* Rb<sub>2</sub>TlAlCl<sub>6</sub> (rubidium thallium aluminum chloride) in P2<sub>1</sub>/c: r²SCAN+rVV10 number of electrons in occupied 4p states per Rb atom 6.0, VBM-referenced center of mass of the occupied Rb 4p partial DOS -9.09 eV, number of electrons in occupied 6s states per Tl atom 1.9, VBM-referenced center of mass of the occupied Tl 6s partial DOS -2.81 eV, number of electrons in occupied 6p states per Tl atom 0.8, number of electrons in occupied 3p states per Al atom 1.6
* ScRh<sub>4</sub>Si<sub>2</sub> (scandium rhodium silicide) in Pnma: DFT-r2SCAN average Bader volume of Sc 9.9 Å^3, average Bader volume of Rh 17.1 Å^3, average Bader volume of Si 10.1 Å^3
* K2Cu3CdF12 in R-3m: DFT-r2SCAN calculated energy gap 0.00 eV
* ordered SnSe<sub>0.5</sub>S<sub>0.5</sub> in Pmn2<sub>1</sub>: r²SCAN+rVV10 shifted to the HSE06 gap calculated absorption onset relative to the band gap 0.45 eV, direct absorption onset at α = 10 μm⁻¹ 1.96 eV, direct-transition absorption coefficient α(589 nm) 20 per μm, theoretical maximum power conversion efficiency of a 0.5 μm thick solar cell from direct absorption 20.4 %
* Cu3Mn(PO4)4 in Pm: r²SCAN+U number of electrons in occupied 2p states per O atom 5.0, VBM-referenced center of mass of the occupied O 2p partial DOS -3.24 eV
* Rb<sub>2</sub>CmCl<sub>5</sub> in Pnma: r²SCAN+rVV10 volume 28.8 A^3/atom
* BaCaAu<sub>2</sub>Sb<sub>2</sub> (barium calcium gold antimonide) in P-3m1: r²SCAN+rVV10 (remark: metallic, and in good metals electrons carry most of the heat) Pugh ratio (K/G) 1.76, v<sub>l</sub> 3.50 km/s, shear sound velocity 1.99 km/s, average sound speed v<sub>avg</sub> 2.21 km/s, Debye temperature θ<sub>D</sub> 218 K, minimal lattice thermal conductivity (k<sub>min</sub>) 0.46 W/(m K)
* Pd<sub>12</sub>Zn<sub>3</sub>As (palladium zinc arsenide) in P4/mmm: DFT-r2SCAN number of electrons in occupied 4d states per Pd atom 9.4, centroid of the occupied Pd 4d PDOS (E<sub>F</sub> = 0) -2.67 eV, number of electrons in occupied 3d states per Zn atom 10, centroid of the occupied Zn 3d PDOS (E<sub>F</sub> = 0) -6.98 eV, number of electrons in occupied 4s states per As atom 1.8, centroid of the occupied As 4s PDOS (E<sub>F</sub> = 0) -11.15 eV
* Tl5I2Br3 in C2/m: r²SCAN+rVV10 shifted to the HSE06 gap index of refraction along b at a wavelength of 589 nm 2.42, index of refraction at 589 nm for light polarized 16° from the c-axis 2.45, refractive index at 589 nm in a direction 20° from the a axis 2.46
* Ba<sub>4</sub>Cr<sub>2</sub>WMoO<sub>12</sub> in R-3m: DFT-HSE06 calculated energy gap 0.82 eV
* KAuH2Cl8 in P-1: r²SCAN+rVV10 electron effective mass along an axis tilted 8 degrees from [011] 5.2 m_0, electron effective mass along an axis tilted 7 degrees from [01−1] 12 m_0, m<sub>e</sub>* at 10° from the (100) plane normal 31 m_0
* HfZr<sub>2</sub>Se<sub>4</sub> (hafnium zirconium selenide) in C2/m: DFT-r2SCAN electric field gradient V<sub>zz</sub> at Hf -19.8 ×10²¹ V/m², Hf-site field-gradient asymmetry parameter 0.71, abs(C<sub>Q</sub>) for Hf 1614 MHz, position of the highest-frequency peak in the hafnium NQR spectrum 327 MHz, electric field gradient V<sub>zz</sub> at Zr -4.02 ×10²¹ V/m², Zr-site field-gradient asymmetry parameter 0.02
* Y<sub>2</sub>Co(SO<sub>4</sub>)<sub>2</sub>(TeO<sub>3</sub>)<sub>2</sub> in P-1: r²SCAN+U elastic tensor component C<sub>24</sub> -13.7 GPa, elastic tensor component C<sub>25</sub> 8.2 GPa, elastic tensor component C<sub>26</sub> -7.3 GPa, elastic tensor component C<sub>34</sub> -1.4 GPa, elastic tensor component C<sub>35</sub> 8.7 GPa, elastic tensor component C<sub>36</sub> -10.6 GPa
* intermetallic Y<sub>12</sub>MgCo<sub>6</sub> in Im-3: DFT-r2SCAN volume 24.8 A^3/atom
* CuSBr in P-3m1: r²SCAN+rVV10 C<sub>abs</sub>/V of a small sphere in water (400–700 nm) 28 μm²/μm³, C<sub>abs</sub>/V of a small sphere in water (700–1350 nm) 11 μm²/μm³
* Ba<sub>2</sub>Mn<sub>2</sub>F<sub>11</sub> (barium manganese fluoride) in P3<sub>2</sub>: r²SCAN+U shifted to the HSE06 gap refractive index at 589 nm (E ⊥ c) 1.66, n<sub>c</sub>(589 nm) 1.69